monoclinic zirconium oxide, Cl_O-Mg_Zr pair, charge -2, spin 1/2, on the O site with 3 Zr at a mean 2.09 Å, about C1 symmetry, nucleus: Zr with 7 O at 2.05 to 2.29 Å, 3.29 Å from the atom with the most spin by r2SCAN on HSE06 geometries (remark: hardly checked against measurements for such a metal; the orbital term is left out, and may be large; the isotropic part lacks core polarization; in a test radical the isotropic part was over 25% off the all-electron value) → anisotropic component (A∥ − A_iso)/2 of the ⁹¹Zr hyperfine tensor -1.07 MHz
HfZrO4 (Pc), F on O's site next to La on Zr's site, polar orthorhombic phase, Hf and Zr in alternate (001) planes, charge -1, spin 1/2, on the O site with 1 Hf and 2 Zr at a mean 2.11 Å, about C1 symmetry, nucleus: Zr with 6 O at 2.11 to 2.42 Å and 1 F at 2.17 Å, with the most spin by PBEsol on HSE06 geometries (remark: hardly checked against measurements for such a metal; this charge is never the stable one; the orbital term is left out, and may be large; the isotropic part lacks core polarization) → anisotropic component (A∥ − A_iso)/2 of the ⁹¹Zr hyperfine tensor -11.2 MHz